HSE06 predicts that an O atom (bonded to 1 Si at 1.75 Å and 2 Hf at 2.09 to 2.17 Å; 1.9 Å from the defect's centre; 1.2 Å into the amorphous HfSiO4 from the interface) at an O vacancy (charge +2; 2.8 Å into the amorphous HfSiO4 from the interface) in a stack of HfSiO4-on-silicon system with (001) substrate orientation (remark: one small model of the interface) has an intrinsic-atomic-orbital (IAO) charge of O (ground state) of -0.82 e.